Relaxed structures from a DFT study of Ni(CH2CHCH2)2 adsorbed on Si-terminated NiSi2(111) precovered with 5.2 CH3 per nm²

They can include metastable forms and reference structures, such as a clean host or a free molecule. Learned potentials proposed many of the starting structures, and made any amorphous part.

A slab (C12H28Ni37Si72), relaxed in rev-vdW-DF2 with the first 54 atoms held:
149
Lattice="11.5344 0 0 -5.7672 9.9891 0 0 0 30" pbc="T T F"
Si 0 2.22 6
Si 3.845 2.22 6
Si 7.69 2.22 6
Si -1.922 5.55 6
Si 1.922 5.55 6
Si 5.767 5.55 6
Si -3.845 8.879 6
Si 0 8.879 6
Si 3.845 8.879 6
Ni 1.922 1.11 6.785
Ni 5.767 1.11 6.785
Ni 9.612 1.11 6.785
Ni 0 4.44 6.785
Ni 3.845 4.44 6.785
Ni 7.69 4.44 6.785
Ni -1.922 7.769 6.785
Ni 1.922 7.769 6.785
Ni 5.767 7.769 6.785
Si 0 0 7.57
Si 3.845 0 7.57
Si 7.69 0 7.57
Si -1.922 3.33 7.57
Si 1.922 3.33 7.57
Si 5.767 3.33 7.57
Si -3.845 6.659 7.57
Si 0 6.659 7.57
Si 3.845 6.659 7.57
Si 1.922 1.11 9.139
Si 5.767 1.11 9.139
Si 9.612 1.11 9.139
Si 0 4.44 9.139
Si 3.845 4.44 9.139
Si 7.69 4.44 9.139
Si -1.922 7.769 9.139
Si 1.922 7.769 9.139
Si 5.767 7.769 9.139
Ni 0 0 9.924
Ni 3.845 0 9.924
Ni 7.69 0 9.924
Ni -1.922 3.33 9.924
Ni 1.922 3.33 9.924
Ni 5.767 3.33 9.924
Ni -3.845 6.659 9.924
Ni 0 6.659 9.924
Ni 3.845 6.659 9.924
Si 0 2.22 10.709
Si 3.845 2.22 10.709
Si 7.69 2.22 10.709
Si -1.922 5.55 10.709
Si 1.922 5.55 10.709
Si 5.767 5.55 10.709
Si -3.845 8.879 10.709
Si 0 8.879 10.709
Si 3.845 8.879 10.709
Si -1.885 3.315 12.292
Si 1.942 3.316 12.29
Si 5.796 3.307 12.296
Si -3.821 6.645 12.29
Si 0.028 6.649 12.295
Si 3.88 6.647 12.291
Si -5.737 9.977 12.283
Si -1.909 9.961 12.293
Si 1.968 9.962 12.296
Ni 0.032 2.207 13.034
Ni 3.852 2.191 13.032
Ni 7.74 2.191 13.034
Ni -1.887 5.543 13.035
Ni 1.949 5.545 13.033
Ni -3.836 8.852 13.039
Ni 0.031 8.862 13.036
Ni 3.901 8.854 13.044
Ni 5.797 5.537 13.05
Si 5.797 1.097 13.742
Si 1.936 1.079 13.84
Si 9.665 1.08 13.84
Si 0.033 4.418 13.806
Si 3.862 4.419 13.761
Si 7.733 4.419 13.761
Si -1.901 7.764 13.804
Si 1.965 7.764 13.803
Si 5.803 7.743 13.894
Si 0.053 2.207 15.492
Si 3.849 2.172 15.486
Si 7.795 2.163 15.491
Si -1.855 5.543 15.502
Si 1.954 5.549 15.501
Si 5.821 5.481 15.485
Si -3.826 8.834 15.486
Si 3.934 8.831 15.493
Si 0.051 8.878 15.512
Ni 5.819 1.126 15.967
Ni 3.859 4.39 15.997
Ni 7.776 4.378 15.995
Ni -1.877 7.778 16.046
Ni 1.978 7.783 16.047
Ni 1.93 1.047 16.102
Ni 9.717 1.043 16.102
Ni 0.051 4.435 16.052
Ni 5.826 7.678 16.198
Si 5.815 3.315 16.843
Si 3.924 0.023 16.913
Si 7.713 0.026 16.913
Si -1.851 3.293 16.931
Si 1.956 3.295 16.927
Si -3.761 6.547 16.891
Si 3.866 6.557 16.891
Si 0.05 6.664 16.948
Si -5.708 9.9 17.065
H 3.303 8.748 18.541
H -3.121 8.667 18.584
C 5.777 3.588 18.73
C 4.139 0.325 18.796
C 7.505 0.35 18.794
C -1.838 3.25 18.838
C 1.927 3.264 18.831
C -3.586 6.549 18.793
C 3.685 6.617 18.794
Ni 5.847 8.446 18.84
H 4.752 1.22 18.936
H 6.86 1.224 18.926
H 5.793 4.673 18.885
C 0.053 6.759 18.865
H -2.598 6.136 19.058
H 2.676 6.255 19.06
H -1.116 2.491 19.175
H 1.041 2.708 19.169
H 2.818 2.755 19.223
H 8.707 2.98 19.23
H 4.859 3.201 19.192
H 6.649 3.164 19.246
H 1.893 4.28 19.247
H -0.871 7.227 19.231
H 0.901 7.367 19.213
C -3.731 7.99 19.176
C 3.879 8.058 19.15
H 3.168 0.49 19.281
H 8.474 0.559 19.265
H -1.551 4.226 19.256
H 0.139 5.757 19.31
H 7.194 5.913 19.279
H 4.408 5.962 19.303
H -1.124 9.472 19.288
H 1.271 9.488 19.31
C 4.442 8.518 20.334
C -4.301 8.449 20.355
H 4.318 9.561 20.64
H -4.15 9.482 20.681
H 6.935 7.749 21.139
H 4.7 7.822 21.135

A slab (C12H28Ni37Si72), relaxed in rev-vdW-DF2 with the first 54 atoms held:
149
Lattice="11.5344 0 0 -5.7672 9.9891 0 0 0 30" pbc="T T F"
Si 0 2.22 6
Si 3.845 2.22 6
Si 7.69 2.22 6
Si -1.922 5.55 6
Si 1.922 5.55 6
Si 5.767 5.55 6
Si -3.845 8.879 6
Si 0 8.879 6
Si 3.845 8.879 6
Ni 1.922 1.11 6.785
Ni 5.767 1.11 6.785
Ni 9.612 1.11 6.785
Ni 0 4.44 6.785
Ni 3.845 4.44 6.785
Ni 7.69 4.44 6.785
Ni -1.922 7.769 6.785
Ni 1.922 7.769 6.785
Ni 5.767 7.769 6.785
Si 0 0 7.57
Si 3.845 0 7.57
Si 7.69 0 7.57
Si -1.922 3.33 7.57
Si 1.922 3.33 7.57
Si 5.767 3.33 7.57
Si -3.845 6.659 7.57
Si 0 6.659 7.57
Si 3.845 6.659 7.57
Si 1.922 1.11 9.139
Si 5.767 1.11 9.139
Si 9.612 1.11 9.139
Si 0 4.44 9.139
Si 3.845 4.44 9.139
Si 7.69 4.44 9.139
Si -1.922 7.769 9.139
Si 1.922 7.769 9.139
Si 5.767 7.769 9.139
Ni 0 0 9.924
Ni 3.845 0 9.924
Ni 7.69 0 9.924
Ni -1.922 3.33 9.924
Ni 1.922 3.33 9.924
Ni 5.767 3.33 9.924
Ni -3.845 6.659 9.924
Ni 0 6.659 9.924
Ni 3.845 6.659 9.924
Si 0 2.22 10.709
Si 3.845 2.22 10.709
Si 7.69 2.22 10.709
Si -1.922 5.55 10.709
Si 1.922 5.55 10.709
Si 5.767 5.55 10.709
Si -3.845 8.879 10.709
Si 0 8.879 10.709
Si 3.845 8.879 10.709
Si -1.894 3.317 12.288
Si 1.952 3.31 12.296
Si 5.809 3.317 12.295
Si -3.816 6.646 12.297
Si 3.871 6.64 12.293
Si 0.036 6.651 12.29
Si -1.888 9.968 12.294
Si 1.951 9.979 12.282
Si 5.776 9.958 12.296
Ni 0.013 2.19 13.035
Ni 3.893 2.202 13.036
Ni 7.735 2.21 13.033
Ni -1.889 5.545 13.03
Ni 1.951 5.535 13.048
Ni 5.805 5.539 13.042
Ni 3.847 8.847 13.041
Ni -3.821 8.858 13.036
Ni 0.044 8.865 13.031
Si 1.956 1.094 13.743
Si 5.822 1.091 13.819
Si 9.634 1.072 13.841
Si 0.023 4.417 13.766
Si 3.886 4.427 13.789
Si 7.727 4.422 13.807
Si -1.881 7.763 13.805
Si 5.785 7.76 13.818
Si 1.942 7.742 13.881
Si 0.028 2.143 15.498
Si 3.949 2.189 15.492
Si 7.774 2.21 15.488
Si -1.865 5.542 15.491
Si 1.975 5.484 15.497
Si 5.835 5.54 15.53
Si 3.846 8.818 15.484
Si -3.801 8.854 15.509
Si 0.066 8.858 15.474
Ni 2.005 1.101 15.967
Ni 0.032 4.361 16
Ni 3.927 4.409 16.031
Ni 7.763 4.439 16.049
Ni 9.644 1.02 16.104
Ni 5.881 1.085 16.073
Ni -1.862 7.774 16.052
Ni 5.796 7.763 16.064
Ni 1.935 7.679 16.173
Si 3.913 0.019 16.897
Si -1.876 3.276 16.93
Si 1.983 3.293 16.858
Si 5.854 3.314 16.931
Si 0.014 6.554 16.91
Si -5.654 9.979 16.926
Si 3.894 6.612 16.961
Si -3.786 6.66 16.951
Si 1.949 9.913 17.022
H 4.154 9.171 18.469
Ni 1.683 8.387 18.737
C 0.486 0.153 18.803
C 3.926 0.431 18.77
C 9.629 3.159 18.838
C 5.95 3.338 18.835
C 1.931 3.385 18.762
C -0.28 6.369 18.796
H -0.931 8.435 18.823
H 1.489 0.563 18.935
H 3.503 1.435 18.882
H -1.269 5.908 18.948
C 3.875 6.436 18.884
C -3.804 6.761 18.865
H 4.961 0.454 19.134
H 9.012 2.295 19.129
H 1.571 4.376 19.059
H 3.292 5.533 19.113
H 1.25 2.636 19.184
H 6.741 2.647 19.162
H -0.89 3.015 19.233
H 2.927 3.247 19.205
H 6.197 4.349 19.19
H 4.912 6.192 19.182
H 6.71 6.932 19.233
H -3.174 7.595 19.205
H -0.238 0.824 19.285
H 5.006 3.023 19.3
H -2.328 4.062 19.297
H 0.47 5.728 19.277
H 8.108 5.834 19.319
C -0.2 7.776 19.279
C 3.56 8.923 19.343
H 6.202 9.166 19.302
H -2.431 9.729 19.388
C 3.366 7.597 19.684
H 3.438 9.721 20.082
C 0.525 8.202 20.39
H 3.055 7.358 20.706
H 0.358 9.206 20.796
H 0.956 7.481 21.09

A slab (C12H28Ni37Si72), relaxed in rev-vdW-DF2 with the first 54 atoms held:
149
Lattice="11.5344 0 0 -5.7672 9.9891 0 0 0 30" pbc="T T F"
Si 0 2.22 6
Si 3.845 2.22 6
Si 7.69 2.22 6
Si -1.922 5.55 6
Si 1.922 5.55 6
Si 5.767 5.55 6
Si -3.845 8.879 6
Si 0 8.879 6
Si 3.845 8.879 6
Ni 1.922 1.11 6.785
Ni 5.767 1.11 6.785
Ni 9.612 1.11 6.785
Ni 0 4.44 6.785
Ni 3.845 4.44 6.785
Ni 7.69 4.44 6.785
Ni -1.922 7.769 6.785
Ni 1.922 7.769 6.785
Ni 5.767 7.769 6.785
Si 0 0 7.57
Si 3.845 0 7.57
Si 7.69 0 7.57
Si -1.922 3.33 7.57
Si 1.922 3.33 7.57
Si 5.767 3.33 7.57
Si -3.845 6.659 7.57
Si 0 6.659 7.57
Si 3.845 6.659 7.57
Si 1.922 1.11 9.139
Si 5.767 1.11 9.139
Si 9.612 1.11 9.139
Si 0 4.44 9.139
Si 3.845 4.44 9.139
Si 7.69 4.44 9.139
Si -1.922 7.769 9.139
Si 1.922 7.769 9.139
Si 5.767 7.769 9.139
Ni 0 0 9.924
Ni 3.845 0 9.924
Ni 7.69 0 9.924
Ni -1.922 3.33 9.924
Ni 1.922 3.33 9.924
Ni 5.767 3.33 9.924
Ni -3.845 6.659 9.924
Ni 0 6.659 9.924
Ni 3.845 6.659 9.924
Si 0 2.22 10.709
Si 3.845 2.22 10.709
Si 7.69 2.22 10.709
Si -1.922 5.55 10.709
Si 1.922 5.55 10.709
Si 5.767 5.55 10.709
Si -3.845 8.879 10.709
Si 0 8.879 10.709
Si 3.845 8.879 10.709
Si -1.89 3.299 12.307
Si 1.942 3.304 12.294
Si 5.782 3.303 12.301
Si -3.804 6.642 12.291
Si 0.038 6.645 12.29
Si 3.878 6.643 12.29
Si -5.729 9.971 12.29
Si -1.886 9.976 12.28
Si 1.958 9.985 12.289
Ni -1.877 5.527 13.03
Ni 1.96 5.528 13.034
Ni 5.805 5.533 13.024
Ni -3.799 8.873 13.027
Ni 0.047 8.874 13.015
Ni 3.88 8.864 13.027
Ni 0.042 2.178 13.07
Ni 3.845 2.184 13.053
Ni 7.703 2.204 13.059
Si 5.78 1.091 13.837
Si 9.636 1.09 13.801
Si 0.042 4.412 13.793
Si 3.888 4.414 13.769
Si 7.73 4.43 13.807
Si -1.874 7.754 13.764
Si 1.954 7.757 13.778
Si 5.813 7.76 13.774
Si 1.949 1.077 13.921
Si -3.732 8.835 15.444
Si 3.858 2.193 15.497
Si 7.699 2.218 15.534
Si -1.828 5.515 15.5
Si 1.991 5.514 15.489
Si 5.844 5.545 15.499
Si 0.097 8.868 15.46
Si 3.905 8.854 15.477
Si 0.035 2.143 15.555
Ni 9.606 1.083 16.044
Ni 0.083 4.368 16.035
Ni 3.939 4.426 16.004
Ni -1.787 7.743 15.993
Ni 2.001 7.733 16.017
Ni 5.857 7.764 16.013
Ni 5.765 1.086 16.097
Ni 7.761 4.458 16.058
Ni 1.946 1.039 16.243
Si -1.873 3.315 16.922
Si 2.023 3.349 16.925
Si 5.833 3.327 16.927
Si 0.102 6.61 16.894
Si -3.748 6.697 16.906
Si 3.927 6.652 16.887
Si 1.938 9.945 16.925
Si 5.76 9.887 16.948
Si -1.9 9.946 16.978
H -1.615 8.025 18.609
Ni 2.43 0.047 18.781
C 11.188 0.053 18.845
H 0.601 2.025 18.768
C 5.916 3.325 18.832
C -1.888 3.364 18.838
C 2.386 3.605 18.786
C 0.198 6.45 18.795
C 3.975 6.777 18.79
C -3.552 7.045 18.808
C 1.749 9.896 18.826
H 2.98 4.514 18.909
H 10.145 0.367 19.008
H 1.045 5.796 19.037
H 2.994 2.753 19.122
H 6.9 2.954 19.149
H 4.132 7.827 19.062
C -2.567 8.142 19.125
H 0.713 9.6 19.056
H -0.876 3.509 19.24
H 9.015 4.195 19.183
H 5.786 4.341 19.235
H -0.713 5.992 19.204
H -3.177 6.101 19.25
H 4.802 6.184 19.21
H 7.682 0.9 19.268
C 0.638 1.076 19.294
H 9.242 2.43 19.255
H 5.142 2.667 19.253
H 3.033 6.455 19.251
H 6.994 7.232 19.258
H 0.36 7.421 19.284
H 2.436 9.176 19.293
H 1.493 3.675 19.423
H 5.585 9.087 19.365
C -2.568 8.9 20.296
C 1.404 0.942 20.432
H -1.647 9.396 20.62
H 2.007 1.769 20.809
H -3.281 8.68 21.091
H 1.158 0.166 21.154

A slab (C12H28Ni37Si72), relaxed in rev-vdW-DF2 with the first 54 atoms held:
149
Lattice="11.5344 0 0 -5.7672 9.9891 0 0 0 30" pbc="T T F"
Si 0 2.22 6
Si 3.845 2.22 6
Si 7.69 2.22 6
Si -1.922 5.55 6
Si 1.922 5.55 6
Si 5.767 5.55 6
Si -3.845 8.879 6
Si 0 8.879 6
Si 3.845 8.879 6
Ni 1.922 1.11 6.785
Ni 5.767 1.11 6.785
Ni 9.612 1.11 6.785
Ni 0 4.44 6.785
Ni 3.845 4.44 6.785
Ni 7.69 4.44 6.785
Ni -1.922 7.769 6.785
Ni 1.922 7.769 6.785
Ni 5.767 7.769 6.785
Si 0 0 7.57
Si 3.845 0 7.57
Si 7.69 0 7.57
Si -1.922 3.33 7.57
Si 1.922 3.33 7.57
Si 5.767 3.33 7.57
Si -3.845 6.659 7.57
Si 0 6.659 7.57
Si 3.845 6.659 7.57
Si 1.922 1.11 9.139
Si 5.767 1.11 9.139
Si 9.612 1.11 9.139
Si 0 4.44 9.139
Si 3.845 4.44 9.139
Si 7.69 4.44 9.139
Si -1.922 7.769 9.139
Si 1.922 7.769 9.139
Si 5.767 7.769 9.139
Ni 0 0 9.924
Ni 3.845 0 9.924
Ni 7.69 0 9.924
Ni -1.922 3.33 9.924
Ni 1.922 3.33 9.924
Ni 5.767 3.33 9.924
Ni -3.845 6.659 9.924
Ni 0 6.659 9.924
Ni 3.845 6.659 9.924
Si 0 2.22 10.709
Si 3.845 2.22 10.709
Si 7.69 2.22 10.709
Si -1.922 5.55 10.709
Si 1.922 5.55 10.709
Si 5.767 5.55 10.709
Si -3.845 8.879 10.709
Si 0 8.879 10.709
Si 3.845 8.879 10.709
Si -1.871 3.301 12.299
Si 1.956 3.313 12.281
Si 5.793 3.324 12.293
Si -3.822 6.642 12.3
Si 0.023 6.639 12.288
Si 3.859 6.649 12.293
Si -5.728 9.964 12.293
Si -1.893 9.973 12.288
Si 1.953 9.974 12.292
Ni 0.068 2.181 13.048
Ni 3.872 2.203 13.029
Ni 7.726 2.205 13.031
Ni -1.888 5.521 13.038
Ni 1.935 5.53 13.024
Ni -3.805 8.865 13.047
Ni 0.036 8.857 13.029
Ni 3.872 8.867 13.036
Ni 5.77 5.55 13.054
Si 5.795 1.091 13.773
Si 9.657 1.099 13.791
Si 0.032 4.402 13.829
Si 3.851 4.42 13.813
Si 7.708 4.43 13.762
Si -1.884 7.744 13.788
Si 1.961 7.74 13.794
Si 5.797 7.773 13.831
Si 1.981 1.077 13.886
Si 0.118 2.142 15.483
Si 3.917 2.199 15.452
Si 7.753 2.218 15.489
Si -1.86 5.47 15.511
Si 1.937 5.518 15.473
Si 5.766 5.575 15.519
Si -3.749 8.817 15.502
Si 0.07 8.838 15.482
Si 3.893 8.883 15.522
Ni 5.842 1.082 16.009
Ni 9.68 1.12 16.03
Ni 7.683 4.452 15.993
Ni -1.83 7.684 16.03
Ni 1.986 7.732 16.035
Ni 0.055 4.338 16.088
Ni 3.842 4.416 16.064
Ni 5.818 7.814 16.089
Ni 2.069 1.02 16.185
Si 5.795 3.306 16.86
Si 9.594 3.315 16.924
Si -3.794 6.638 16.903
Si 0.085 6.586 16.929
Si 3.89 6.644 16.934
Si -1.778 9.909 16.933
Si 1.983 9.963 16.9
Si 0.085 0.041 17.012
Si 1.975 3.26 16.998
Ni 2.094 1.659 18.671
H 10.151 0.634 18.838
H -0.031 3.221 18.794
C 5.607 3.305 18.754
C 9.136 3.437 18.785
C 0.228 6.422 18.829
C 3.943 6.566 18.838
C -3.798 6.72 18.814
C -1.438 9.669 18.821
C 2.006 9.896 18.806
C 11.201 0.326 18.938
H 8.045 3.438 18.869
H 5.198 0.309 19.049
H 4.532 3.199 18.956
H 0.977 5.644 19.039
H -1.17 8.62 19.005
H -4.332 7.626 19.134
H 7.785 0.915 19.248
H 6.152 2.477 19.23
H 5.943 4.253 19.197
H -2.024 4.378 19.21
H 7.228 5.848 19.247
H 3.167 5.882 19.212
H 4.922 6.197 19.17
H -2.774 6.753 19.212
H 1.127 9.359 19.18
H 2.893 9.353 19.155
H -0.724 6.102 19.278
H 0.553 7.354 19.311
H 3.781 7.56 19.28
H 9.537 2.61 19.383
H 5.453 9.324 19.419
C 0.552 2.692 19.541
C 3.17 0.118 19.638
C 0.425 1.312 19.755
H -3.384 9.369 19.824
C 3.203 1.288 20.385
H 4.115 1.885 20.402
H 0.933 3.316 20.355
H 0.736 0.929 20.731
H 2.533 1.457 21.229

A slab (C12H28Ni37Si72), relaxed in rev-vdW-DF2 with the first 54 atoms held:
149
Lattice="11.5344 0 0 -5.7672 9.9891 0 0 0 30" pbc="T T F"
Si 0 2.22 6
Si 3.845 2.22 6
Si 7.69 2.22 6
Si -1.922 5.55 6
Si 1.922 5.55 6
Si 5.767 5.55 6
Si -3.845 8.879 6
Si 0 8.879 6
Si 3.845 8.879 6
Ni 1.922 1.11 6.785
Ni 5.767 1.11 6.785
Ni 9.612 1.11 6.785
Ni 0 4.44 6.785
Ni 3.845 4.44 6.785
Ni 7.69 4.44 6.785
Ni -1.922 7.769 6.785
Ni 1.922 7.769 6.785
Ni 5.767 7.769 6.785
Si 0 0 7.57
Si 3.845 0 7.57
Si 7.69 0 7.57
Si -1.922 3.33 7.57
Si 1.922 3.33 7.57
Si 5.767 3.33 7.57
Si -3.845 6.659 7.57
Si 0 6.659 7.57
Si 3.845 6.659 7.57
Si 1.922 1.11 9.139
Si 5.767 1.11 9.139
Si 9.612 1.11 9.139
Si 0 4.44 9.139
Si 3.845 4.44 9.139
Si 7.69 4.44 9.139
Si -1.922 7.769 9.139
Si 1.922 7.769 9.139
Si 5.767 7.769 9.139
Ni 0 0 9.924
Ni 3.845 0 9.924
Ni 7.69 0 9.924
Ni -1.922 3.33 9.924
Ni 1.922 3.33 9.924
Ni 5.767 3.33 9.924
Ni -3.845 6.659 9.924
Ni 0 6.659 9.924
Ni 3.845 6.659 9.924
Si 0 2.22 10.709
Si 3.845 2.22 10.709
Si 7.69 2.22 10.709
Si -1.922 5.55 10.709
Si 1.922 5.55 10.709
Si 5.767 5.55 10.709
Si -3.845 8.879 10.709
Si 0 8.879 10.709
Si 3.845 8.879 10.709
Si -1.894 3.311 12.299
Si 1.951 3.313 12.302
Si 5.796 3.309 12.278
Si -3.815 6.643 12.287
Si 0.032 6.645 12.299
Si 3.875 6.642 12.29
Si -5.736 9.973 12.29
Si -1.889 9.973 12.278
Si 1.954 9.972 12.278
Ni 3.882 2.196 13.036
Ni 7.714 2.196 13.038
Ni 5.8 5.531 13.028
Ni -3.812 8.861 13.029
Ni 0.038 8.871 13.039
Ni 3.88 8.861 13.03
Ni 0.029 2.194 13.061
Ni -1.897 5.536 13.056
Ni 1.961 5.539 13.061
Si 1.963 1.088 13.825
Si 9.636 1.087 13.828
Si 0.032 4.422 13.797
Si 3.885 4.414 13.818
Si 7.717 4.414 13.822
Si -1.884 7.761 13.817
Si 1.958 7.761 13.832
Si 5.802 7.75 13.799
Si 5.802 1.091 13.867
Si 0.056 2.18 15.541
Si 3.907 2.18 15.45
Si 7.74 2.185 15.453
Si -1.877 5.526 15.534
Si 1.989 5.521 15.54
Si 5.819 5.53 15.468
Si -3.799 8.848 15.471
Si 3.91 8.845 15.479
Si 0.062 8.854 15.454
Ni 0.054 4.411 16.042
Ni 5.825 7.739 16.042
Ni 1.991 1.073 16.084
Ni 9.654 1.07 16.087
Ni 3.914 4.395 16.072
Ni 7.729 4.404 16.081
Ni -1.867 7.759 16.072
Ni 1.987 7.752 16.094
Ni 5.827 1.076 16.168
Si -1.873 3.297 16.926
Si 1.983 3.298 16.931
Si 5.82 3.324 16.892
Si -3.798 6.637 16.939
Si 0.053 6.635 16.919
Si 3.918 6.627 16.943
Si -5.708 9.945 16.944
Si -1.886 9.949 16.902
Si 1.992 9.951 16.923
C 2.023 3.309 18.831
C 9.628 3.262 18.827
C -3.782 6.64 18.844
C 3.958 6.562 18.846
C 0 6.711 18.815
C -5.684 9.944 18.846
H 0.112 7.762 19.123
H 0.323 0.958 19.228
H -1.175 2.534 19.204
H 2.819 2.633 19.179
H 8.625 2.955 19.161
H 2.241 4.321 19.202
H 4.613 5.742 19.177
H -3.119 5.849 19.22
H -0.965 6.344 19.192
H 2.951 6.388 19.249
H 6.74 6.448 19.229
H -3.426 7.61 19.221
H -4.912 9.252 19.211
H 4.871 9.64 19.245
H 1.062 2.983 19.254
H -1.668 4.246 19.255
H 0.804 6.112 19.267
H 4.332 7.512 19.255
H 5.854 1.985 19.351
H -1.483 9.876 19.788
H 2.272 8.692 20.046
C 5.759 2.154 20.431
H 8.933 0.948 20.57
C 4.311 0.212 20.837
H 6.192 3.087 20.799
C 2.076 9.121 21.036
Ni 6.3 0.342 21.103
C 4.728 1.524 21.167
C 8.3 0.445 21.301
H 0.606 7.6 21.527
H -2.123 9.662 21.512
C 1.072 8.535 21.84
H 4.465 1.924 22.154
H 8.4 0.803 22.332
H 1.033 8.74 22.916

A slab (C12H28Ni37Si72), relaxed in rev-vdW-DF2 with the first 54 atoms held:
149
Lattice="11.5344 0 0 -5.7672 9.9891 0 0 0 30" pbc="T T F"
Si 0 2.22 6
Si 3.845 2.22 6
Si 7.69 2.22 6
Si -1.922 5.55 6
Si 1.922 5.55 6
Si 5.767 5.55 6
Si -3.845 8.879 6
Si 0 8.879 6
Si 3.845 8.879 6
Ni 1.922 1.11 6.785
Ni 5.767 1.11 6.785
Ni 9.612 1.11 6.785
Ni 0 4.44 6.785
Ni 3.845 4.44 6.785
Ni 7.69 4.44 6.785
Ni -1.922 7.769 6.785
Ni 1.922 7.769 6.785
Ni 5.767 7.769 6.785
Si 0 0 7.57
Si 3.845 0 7.57
Si 7.69 0 7.57
Si -1.922 3.33 7.57
Si 1.922 3.33 7.57
Si 5.767 3.33 7.57
Si -3.845 6.659 7.57
Si 0 6.659 7.57
Si 3.845 6.659 7.57
Si 1.922 1.11 9.139
Si 5.767 1.11 9.139
Si 9.612 1.11 9.139
Si 0 4.44 9.139
Si 3.845 4.44 9.139
Si 7.69 4.44 9.139
Si -1.922 7.769 9.139
Si 1.922 7.769 9.139
Si 5.767 7.769 9.139
Ni 0 0 9.924
Ni 3.845 0 9.924
Ni 7.69 0 9.924
Ni -1.922 3.33 9.924
Ni 1.922 3.33 9.924
Ni 5.767 3.33 9.924
Ni -3.845 6.659 9.924
Ni 0 6.659 9.924
Ni 3.845 6.659 9.924
Si 0 2.22 10.709
Si 3.845 2.22 10.709
Si 7.69 2.22 10.709
Si -1.922 5.55 10.709
Si 1.922 5.55 10.709
Si 5.767 5.55 10.709
Si -3.845 8.879 10.709
Si 0 8.879 10.709
Si 3.845 8.879 10.709
Si -1.896 3.32 12.291
Si 1.945 3.309 12.297
Si 5.803 3.311 12.296
Si -3.82 6.646 12.279
Si 0.033 6.64 12.287
Si 3.89 6.626 12.305
Si -5.75 9.972 12.29
Si -1.905 9.976 12.289
Si 1.96 9.978 12.301
Ni 0.021 2.202 13.033
Ni 3.87 2.205 13.036
Ni -1.894 5.54 13.013
Ni 1.952 5.518 13.041
Ni 3.883 8.845 13.049
Ni -3.833 8.869 13.018
Ni 0.023 8.866 13.023
Ni 7.73 2.219 13.068
Ni 5.83 5.515 13.055
Si 1.942 1.09 13.797
Si 5.795 1.097 13.775
Si 9.649 1.083 13.797
Si 0.014 4.419 13.814
Si 3.887 4.426 13.804
Si 1.945 7.745 13.762
Si 5.808 7.733 13.845
Si -1.908 7.758 13.774
Si 7.75 4.425 13.895
Si -1.872 5.569 15.424
Si 0.002 2.18 15.523
Si 3.874 2.188 15.505
Si 7.779 2.197 15.54
Si 1.958 5.476 15.514
Si 5.864 5.485 15.508
Si 3.896 8.776 15.524
Si -3.841 8.881 15.457
Si 0.03 8.863 15.469
Ni 9.658 1.002 16.038
Ni 1.941 1.107 16.04
Ni 5.816 1.094 16.014
Ni 3.909 4.408 16.049
Ni 1.927 7.701 15.995
Ni -1.923 7.797 16.01
Ni -0.002 4.393 16.063
Ni 5.838 7.684 16.107
Ni 7.826 4.419 16.195
Si -0.014 6.638 16.841
Si 3.873 0 16.902
Si 1.952 3.31 16.935
Si 5.829 3.264 16.884
Si 3.851 6.619 16.939
Si -5.706 9.926 16.936
Si 1.937 9.915 16.876
Si -1.853 3.269 17.045
Si -3.731 6.661 16.987
H 5.715 5.606 18.498
C -0.307 6.77 18.723
C 3.839 0.098 18.809
C 1.954 3.436 18.84
C 5.957 3.443 18.782
Ni 8.275 5.387 18.805
C 3.618 6.735 18.844
C -5.622 9.817 18.84
C 1.83 9.823 18.78
H 9.333 1.606 18.909
C 9.657 2.65 18.873
H -0.71 7.77 18.934
H 3.494 1.095 19.117
H 1.686 4.458 19.145
C 6.281 4.88 19.084
H 2.671 7.239 19.073
H -4.866 9.062 19.107
H 1.086 9.067 19.064
H 7.29 0.797 19.21
H 6.723 2.758 19.177
H 4.996 3.152 19.246
H -0.746 4.708 19.213
H 0.679 6.698 19.222
H -2.627 9.337 19.211
H 2.793 9.53 19.222
H -0.934 9.917 19.242
H 0.424 0.787 19.297
H -0.876 2.712 19.32
H 1.225 2.74 19.279
H 2.945 3.202 19.255
C -1.183 5.702 19.299
H 3.604 5.736 19.298
H 4.438 7.307 19.301
H 4.946 9.498 19.258
H 8.972 3.249 19.499
C 6.843 5.327 20.272
C -2.065 5.926 20.355
H 6.696 6.358 20.607
H -2.276 6.95 20.679
H 7.119 4.613 21.054
H -2.212 5.162 21.122
